Calculated properties

According to DFT-LDA, CoAl2 (P-3m1) has a magnetic moment per atom of 0.08 Bohr magnetons per atom. At the GGA-PBEsol level, the (110) facet of FeCoMn2 (F-43m) (4.0 Å film) shows a magnetic moment per atom of 2.94 Bohr magnetons per atom. At the GGA-PBEsol level, a (10-10) slab of NiCu2Al3 (about 7 Å thick ({211} on the underlying cubic axes), with Co for the outermost Al) shows a magnetic moment per atom of 0.17 Bohr magnetons per atom. At the revPBE level, the (111) facet of L12 Ni3Pt (4.2 Å film) shows a magnetic moment per atom of 0.66 Bohr magnetons per atom. At the DFT-LDA level, the (100) facet of CaFe2P2 (I4/mmm) (5.7 Å film) shows a magnetic moment per atom of 0.11 Bohr magnetons per atom. According to vdW-DF-cx, V2FeCoPd6Ni6 (I-42m) has a magnetic moment per atom of 0.52 Bohr magnetons per atom. At the HSE level, a 2D sheet of CrPt3Se8 (P2/m) (1 layer) shows a magnetic moment per atom of 0.20 Bohr magnetons per atom. At the r²SCAN level, a sheet of Ni2SbPS6 (P31m) (2 layers) shows a magnetic moment per atom of 0.20 Bohr magnetons per atom.